Calculated properties

Crystal	Case	Functional	Remark	Result
regular Al-O bond near the interface of Al2O3 on As-terminated In0.5Ga0.5As(001)	1.0 Å into the amorphous Al2O3 from interface 1, the upper As-terminated (001) face of In0.5Ga0.5As against Al2O3, total charge 0, reaction: Al-O + HF → Al-F + H-O	HSE06	one path at one site in one model; the bonds that change differ from those named; not checked against measurements	forward activation energy 1.12 eV; reverse activation energy 0.80 eV; reaction energy 0.32 eV
gas-phase EI fragmentation pathway SiH2I2 + e⁻ → SiHI2 + H⁺ + 2e⁻	-	B2GP-PLYP-D3(BJ)//ωB97X-D3(BJ)	not checked against measurements	0 K thermochemical limit for the reaction 17.15 eV
(2×1)-reconstructed Si0.5Ge0.5(100) with each dimer atom capped by one H	reaction Si-H* + BuSH → Si-SBu* + H2 (BuSH = butanethiol), 1.22 nm² cell	HSE06-D3(BJ)//r2SCAN+rVV10	r2SCAN+rVV10 missed its lab check on barriers; one random arrangement of the alloy	activation barrier from the adsorbed state 1.61 eV; saddle-point energy relative to the isolated reactants 1.12 eV
the gas-phase reaction Al(N(CH3)2)2(iPr-amd) → Al(CH3CH(CH3)NC(CH2)NCH(CH3)CH3)(N(CH3)2) + HN(CH3)2	iPr-amd: N,N'-diisopropylacetamidinate	r2SCAN-D4//PBE0-D3(BJ)	the same calculation in ωB97M-V missed its lab check on main-group barriers; the saddle lies below the separated products	one-step enthalpy of activation, 298 K 157.5 kJ/mol